Simulation summary

[r2SCAN meta-GGA] monoclinic Zn₇Au₄Ba₃ [No. 12]: formation energy = -0.43 eV per atom
[r2SCAN meta-GGA] orthorhombic Co₂Yb₂SiC [No. 71]: formation energy = -0.45 eV per atom
[r2SCAN meta-GGA] hexagonal ZrHfP₂ [No. 186]: formation energy = -1.50 eV per atom
[r2SCAN meta-GGA] hexagonal Zn₃Mg₂La [No. 191]: formation energy = -0.23 eV per atom
[r2SCAN+U] orthorhombic Ni₂MgO₄ [No. 62]: formation energy = -1.51 eV per atom
[r2SCAN+rVV10] trigonal CaTlKCl₆ [No. 163]: formation energy = -1.87 eV per atom
[r2SCAN meta-GGA] TiPd2CuAu [P21/m]: formation energy = -0.42 eV per atom
[r2SCAN meta-GGA] tetragonal Rh₂LaSi₂N [No. 139]: formation energy = -1.26 eV per atom
[r2SCAN meta-GGA] rhombohedral Fe₁₇Y₂ [No. 166]: formation energy = 0.00 eV per atom
[r2SCAN meta-GGA] tetragonal ZnCdSr₄ [No. 123]: formation energy = -0.18 eV per atom
[r2SCAN meta-GGA] hexagonal PdZr₃Sc₃Te₂ [No. 189]: formation energy = -0.74 eV per atom
[r2SCAN meta-GGA] Li2MnScS4 [P2/m]: formation energy = -1.56 eV per atom